DFT results

Compound, Symmetry, System, Method, Remark, Result
Cd2HgS2Te, I-4m2, -, PBEsol, -, elastic constant C44 21.17 GPa; Poisson's ratio (Hill average) 0.369; longitudinal speed of sound in a polycrystal 3.460 km/s; transverse speed of sound in a polycrystal 1.576 km/s; elastic Debye temperature 174.3 K
InGa4N3As2, R3m, -, MACE-MPA-0 (machine-learned potential), -, energy of formation -0.12 eV per atom
ordered In0.2Al0.8P, "R3m, #160", +0.5% biaxial strain in the (0001) plane, PBEsol, without LO-TO splitting, top optical phonon 463 cm⁻¹
Fe2PdAl3, "P-3m1, #164", -, HSE06, -, calculated band gap 0.00 eV
BaCu2, "Fd-3m, #227", -, HSE06, doubtful: it includes the strain energy of another functional's geometry, energy of formation 0.15 eV per atom
Li2Ag2SeTe, "P-6m2, #187", -, r2SCAN, -, volume 21.2 Å³ per atom
Sr2PtZn, "R3m, #160", -, OFR2, -, energy of formation -0.60 eV per atom
cubic MgTi2O4, -, -1% uniaxial strain along [001], GFN1-xTB (tight binding), -, volume 9.2 Å³ per atom